formula; symmetry; functional; heat of formation [eV atom⁻¹]
SrGa2O4; P21/c; r²SCAN; -2.46